Nb3NiAl3Ge2 in P-62m, hexagonal; r2SCAN; ρλ figure of merit along the worst transport axis 45.6 ×10⁻¹⁶ Ω m²
SmCr4Al8 in I4/mmm; r2SCAN; ρλ figure of merit along the worst transport axis 59.7 ×10⁻¹⁶ Ω m²
LaAgAl in C2/m, monoclinic; r2SCAN; ρλ figure of merit along the worst transport axis 29.3 ×10⁻¹⁶ Ω m²
ScHfCo2Al4 in Amm2, orthorhombic; r2SCAN; ρλ figure of merit along the worst transport axis 19.6 ×10⁻¹⁶ Ω m²